Simulation summary

compound  system  method  remark  result
adsorbed SiN(CH3)2 on Ni–Si-terminated NiSi(010) (lattice constants ordered b < a < c)  -  rev-vdW-DF2  -  q_Bader(ads) -0.20 e; work function change upon adsorption at one adsorbate per 1.16 nm² -0.78 eV; highest-frequency harmonic mode of the adsorbate 3025 cm-1
SiO adsorbed on Si-terminated Mo3Si(110) precovered with 11.8 O per nm²  1.35 nm² cell  rev-vdW-DF2  the surface itself rearranges; the layer rearranges into a higher form than its reference, and a lower one may exist; the layer has a lower arrangement that the search missed  q_Bader(ads) -0.80 e; adsorption-induced work function shift Δφ 0.07 eV; highest-frequency harmonic mode of the adsorbate 707 cm-1